crystal; system; theory; remark; initial-state In 1s core-level binding energy shift relative to the In average in the defect-free film [eV]; initial-state indium 1s core-electron binding energy minus that of the same atom without the defect [eV]
low-density a-InGaZnO4 (ρ = 4.75 g/cm³); "In atom (bonded to 4 O; to 5 O without the defect; 2.32 Å from the defect) at an O vacancy (charge +2; the missing O was bonded to 1 In, 1 Ga and 1 Zn; nearest metals In at 2.3 Å, Zn at 2.4 Å, Ga at 2.7 Å, Zn at 2.9 Å and Zn at 3.5 Å)"; DFT-r2SCAN; "not checked against measurements; a learned potential made the glass; includes a lasting rearrangement of the glass; without the cell's charged background, about 0.2 eV higher per unit of positive charge; with the core hole its sign may differ"; 0.80; 0.89